DFT results

YScAlN3 (P3m1), +2.4% uniaxial strain along [1-100] by hybrid DFT (HSE06) → calculated smallest valence-to-conduction band gap at the same k-point 2.514 eV
Co6TiSiGe5 (P6mm), at 10 GPa by DFT-PBEsol → N(E) within ~0.4 eV of E_F 0.723 states/eV per atom, spin polarization ratio near the Fermi energy -0.62 %, maximum atom-resolved spin moment 0.181 μ_B